Computed values

We ran DFT (PBEsol) on InGaF6 (space group R-3) and found that its mean electron effective mass is 0.50 electron masses. We ran DFT (PBEsol) on NaSrScF6 (space group P312) and found that its mean electron effective mass is 0.74 electron masses. When Na2LiBrI2 (space group Cmcm) is calculated with r²SCAN+D3(BJ), the mean electron effective mass is 0.31 electron masses. When Cs2KRbCa4Sb4 (space group I4mm) is calculated with optB88-vdW (remark: doubtful), the mean electron effective mass is 0.24 electron masses. We ran TASK on Ba2GaTaO6 (space group Fm-3m) (remark: doubtful) and found that its mean electron effective mass is 1.32 electron masses. When CsCuSi2 (space group P42/mmc) is calculated with DFT (PBEsol), the mean electron effective mass is 0.23 electron masses. We ran LDA+U on Be2Zn3SSe4 (space group R3m) (remark: doubtful) and found that its mean electron effective mass is 0.19 electron masses. When Rh3P3ICl5 (space group P31m) is calculated with DFT-LDA, the mean electron effective mass is 0.41 electron masses. When MgCd4Se4S (space group P1) is calculated with r2SCAN meta-GGA, the mean electron effective mass is 0.14 electron masses. We ran DFT (PBEsol) on Li2CaSi (space group F-43m) (remark: doubtful: the gap is so narrow that the bands may be inverted) and found that its mean electron effective mass is 0.36 electron masses. When Tl2PtIBr5 (space group I4mm) is calculated with SCAN+rVV10 (remark: doubtful), the mean electron effective mass is 0.38 electron masses. We ran vdW-DF2 on Mg4ZnS5 (space group R3m) and found that its mean electron effective mass is 0.25 electron masses. When Tl2Ga2AlAs5 (space group I-4m2) is calculated with HISS, the mean electron effective mass is 0.04 electron masses. We ran HLE17 on KAlSiO4 (space group I-4) and found that its mean electron effective mass is 0.56 electron masses. When CdSnGe2O6 (space group R3) is calculated with r²SCAN+rVV10, the mean electron effective mass is 0.87 electron masses. When Cs2SrCdBi2 (space group P-4m2) is calculated with r2SCAN meta-GGA, the mean electron effective mass is 0.11 electron masses. We ran r2SCAN meta-GGA on MgCdSi2As4 (space group I-4) and found that its mean electron effective mass is 0.23 electron masses. We ran DFT-LDA on Ca2PbCl6 (space group C2/m) and found that its mean electron effective mass is 0.77 electron masses. We ran r2SCAN meta-GGA on Sc3LuO6 (space group P3m1) and found that its mean electron effective mass is 1.10 electron masses. When cubic perovskite CsMgCl3 is calculated with r2SCAN meta-GGA, the mean electron effective mass is 0.38 electron masses. We ran r2SCAN meta-GGA on YSc2InN4 (space group Pmmm) and found that its mean electron effective mass is 0.34 electron masses. When MgCd4Se5 (space group I-4) is calculated with DFT (PBEsol), the mean electron effective mass is 0.09 electron masses. When Ba2LaFeO6 (space group Fm-3m) is calculated with DFT (PBEsol) (remark: not the ground state), the mean electron effective mass is 0.94 electron masses. When SrLi2S2 (space group P-3m1) is calculated with r²SCAN+rVV10, the mean electron effective mass is 0.65 electron masses. We ran vdW-DF2 on CuAlSTe (space group I212121) and found that its mean electron effective mass is 0.14 electron masses. When Be4Zn4S5Se3 (space group R3m) is calculated with DFT (PBEsol), the mean electron effective mass is 0.26 electron masses. When LiAuO2 (space group Cmcm) is calculated with vdW-DF2, the mean electron effective mass is 0.88 electron masses. When K2NaLiZn2S4 (space group C222) is calculated with r2SCAN meta-GGA, the mean electron effective mass is 0.28 electron masses. We ran r2SCAN meta-GGA on MgLa2GeO6 (space group C2/m) and found that its mean electron effective mass is 0.76 electron masses. When Ge2BiSbTe5 (space group Cm) is calculated with r2SCAN meta-GGA (remark: doubtful: the gap is so narrow that the bands may be inverted), the mean electron effective mass is 0.10 electron masses. We ran DFT-LDA on AlPS4 (space group I-4) and found that its mean electron effective mass is 0.87 electron masses. We ran r2SCAN meta-GGA on K2AuF (space group R-3m) and found that its mean electron effective mass is 0.49 electron masses.